Simulation summary

formula  symmetry  theory  remark  energy of formation [eV/atom]
YMnB3C  Pbam  PBE  -  -0.5
LaCrBC  P41  PBE  -  0.0
SiGe  I-4m2, #119  PET-OMAD-S (machine-learned potential)  -  0.2
HfCdO2Se  P4/mmm, #123  PBEsol  -  -1.8
Co3CdMg2O6  P3m1, #156  PBE  -  -1.3
Ag3Co3Sb2  P4mm, #99  PBEsol  -  0.2
TiHfSe4  Pc, #7  LAK  doubtful: it includes the strain energy of another functional's geometry  -1.1
SnCs2Se3  C2/m, #12  MACE-MPA-0+D3(BJ) (machine-learned potential)  -  -1.0